First-principles data

r2SCAN gives SrAg₂AlS₄ (strontium silver aluminum sulfide) (space group I222) a bulk modulus of 58 GPa.
Measurements on ZnO (P63mc) find a transverse speed of sound of 3 km/s and a Debye temperature of 419 K (298 K, from elastic constants, sound velocities). Measurements on ZnO (zincite, P63mc) find a longitudinal speed of sound of 6.4 km/s. r2SCAN gives B3 ZnO a bulk over shear modulus of 3.66, a longitudinal sound speed of 5.98 km/s, a transverse sound speed of 2.68 km/s, a mean sound speed of 3.02 km/s, a Debye temperature of 395 K and a minimum lattice thermal conductivity of 1.2 W/(m K).
r2SCAN predicts that AgPdLa₂As₂O₂ (space group P-4m2) has an electrons per atom (filled shells, Ag 4d) of 9.7, a band centre from the Fermi level (filled shells, Ag 4d) of -5.27 eV, an electrons per atom (filled shells, As 4s) of 1.7, a band centre from the Fermi level (filled shells, As 4s) of -11.23 eV, an electrons per atom (filled shells, As 4p) of 3.8 and a band centre from the Fermi level (filled shells, As 4p) of -3.03 eV.
r2SCAN predicts that Y₂MnGe₃ (yttrium manganese germanide) (space group Pmm2) has a net magnetic moment of 0.59 μB/atom.
r²SCAN+rVV10 shifted to the HSE06 gap gives NaAtBr₂ (space group R-3m) a refractive index at long wavelengths of 1.99, an electronic permittivity of 3.95, a refractive index at 589 nm of 2.11, a birefringence at long wavelengths of 0.788, a birefringence at 589 nm of 0.984 and an onset of direct absorption at 1 per μm of 2.80 eV.
r2SCAN predicts that DyRu₃B₂ (dysprosium ruthenium boride) (space group P6/mmm) has a bulk modulus of 239 GPa.
r2SCAN gives In₄Ge (indium germanide) (space group C2/m) a width of hyperbolic range of 0.00 eV and a mean interband ε2 from 800 to 2500 nm of 68.
r2SCAN gives Sc8CN3S3 (space group R-3m) an interband ε2 (0.5 eV) of 38, an interband ε2 (0.75 eV) of 15, an interband ε2 (1 eV) of 9.0, an interband ε2 (1.25 eV) of 4.5, an interband ε2 (1.5 eV) of 4.5 and an interband ε2 (2 eV) of 4.4.
r2SCAN gives Li₂CaTa₂O₇ (lithium calcium tantalum oxide) (space group Cmcm) a mean Bader charge (Li) of 0.90 e, a mean Bader charge (Ca) of 1.63 e, a mean Bader charge (Ta) of 3.03 e and a mean Bader charge (O) of -1.36 e.
r²SCAN+U predicts that PbMnIrO₆ (lead manganese iridium oxide) (space group P-31c) has an electrons per atom (filled shells, Pb 6s) of 1.8, a band centre from the valence band top (filled shells, Pb 6s) of -5.97 eV, an electrons per atom (filled shells, Pb 6p) of 0.8, a band centre from the valence band top (filled shells, Pb 6p) of -4.45 eV, an electrons per atom (filled shells, Mn 3d) of 4.8 and a band centre from the valence band top (filled shells, Mn 3d) of -4.83 eV.
In experiments on TiBaO3 (phase not stated), the electron mass is 10 m_e (smallest effective mass, slightly oxygen-deficient). r2SCAN predicts that cubic TiBaO₃ (space group Pm-3m) has a mean electron effective mass of 0.73 m_e.
r²SCAN+rVV10 shifted to the HSE06 gap predicts that C₂₂H₂₈MgN₂O₁₀ (space group P-1) has a refractive index at long wavelengths of 1.74, an electronic permittivity of 3.04, a refractive index at 589 nm of 1.81, a birefringence at long wavelengths of 0.482, a birefringence at 589 nm of 0.577 and a Abbe number of 14.
In experiments on SiO2 (amorphous, silica glass), the bulk modulus is 37 GPa. r2SCAN gives SiO2 (space group C2221) a bulk modulus of 20 GPa.
r2SCAN predicts that LiCuMgF6 (space group P42nm) has a distance to the next conduction band of its spin of 0.00 eV, a hole density of states mass of 33 m_e, an effective density of valence states at 300 K of 4.8e+21 per cm³ and a distance to the next valence band of its spin of 0.00 eV.
r2SCAN gives Sc5SnS4 (space group I4/m) an electrons per atom (filled shells, S 3p) of 4.8 and a band centre from the Fermi level (filled shells, S 3p) of -5.39 eV.
r2SCAN gives intermetallic Au₃Zn₈ (space group C2/m) a resistivity times mean free path along worst axis of 17.0 ×10⁻¹⁶ Ω m².
r²SCAN shifted to the HSE06 gap gives Li₃N₂H₁₆B₃ (space group P2₁) a refractive index at 589 nm (along b) of 1.55, a refractive index at 589 nm (at 27° from a) of 1.56 and a refractive index at 589 nm (at 24° from c) of 1.57.
r²SCAN+rVV10 predicts that HgInTeI (space group P3m1) has a field gradient Vzz (I) of -3.48 ×10²¹ V/m², a field gradient's asymmetry (I) of 0.00, a quadrupole coupling size (I) of 57.8 MHz and a highest NQR line (I) of 17.3 MHz.
r2SCAN gives intermetallic CuAu₉In₂ (space group P4/mmm) a states at the Fermi level of 0.29 per eV per atom.
r²SCAN shifted to the HSE06 gap gives Rb₂Se₃O₇ (space group P-1) an onset of direct absorption at 1 per μm of 5.28 eV, a computed onset above band gap of 0.08 eV, an onset of direct absorption at 10 per μm of 5.34 eV, a direct absorption at 589 nm of 0.00 per μm and an efficiency of an ideal solar cell 0.5 μm thick by direct absorption of 0.0 %.
r²SCAN+rVV10 predicts that La₆AsP₂S₃ (space group C2/m) has an elastic constant (C11) of 179 GPa, an elastic constant (C12) of 29.0 GPa, an elastic constant (C13) of 32.7 GPa, an elastic constant (C22) of 142 GPa, an elastic constant (C23) of 75.0 GPa and an elastic constant (C33) of 134 GPa.
r2SCAN predicts that Sr2YAg5S6 (space group C2/m) has an electrons per atom (filled shells, Ag 4d) of 9.8, a band centre from the valence band top (filled shells, Ag 4d) of -3.57 eV, an electrons per atom (filled shells, Y 4d) of 1.8, an electrons per atom (filled shells, S 3p) of 5.1 and a band centre from the valence band top (filled shells, S 3p) of -2.68 eV.
r²SCAN+U+rVV10 shifted to the HSE06 gap predicts that NaPbCrCl6 (space group P-31c) has an onset of direct absorption at 1 per μm of 3.31 eV, a computed onset above band gap of 0.06 eV, an onset of direct absorption at 10 per μm of 4.83 eV, a direct absorption at 589 nm of 0.00 per μm and an efficiency of an ideal solar cell 0.5 μm thick by direct absorption of 1.5 %.
r2SCAN predicts that intermetallic La₆AgGa (space group I4/mmm) has a plasma frequency of 2.74 eV, a rms Fermi velocity of 3.40 ×10⁵ m/s, a resistivity times mean free path of 24.2 ×10⁻¹⁶ Ω m², a lowest plasma frequency of 1.20 eV, a highest plasma frequency of 3.25 eV and a resistivity times mean free path along best axis of 17.6 ×10⁻¹⁶ Ω m².